At the DFT (r2SCAN) level, Ag substituting for Ir at the Σ3 (111)[1-10] symmetric tilt grain boundary in CsCl-type IrAl (most stable site, one solute atom per 0.62 nm²) shows a minimum Ag-Al distance from the solute of 2.53 Å, a minimum Ag-Ir distance from the solute of 2.64 Å, a q_Bader of the Ag solute of -1.04 e and a Voronoi volume of the Ag solute of 15.4 Å^3.

According to DFT (r2SCAN), Ag-for-Cu substitution at the (112)[1-10] symmetric tilt grain boundary in the θ phase CuAl2 (most stable site, one solute atom per 0.83 nm²) has a minimum Ag-Al distance from the solute of 2.50 Å, a minimum Ag-Cu distance from the solute of 2.60 Å and a Voronoi volume of the Ag solute of 15.2 Å^3.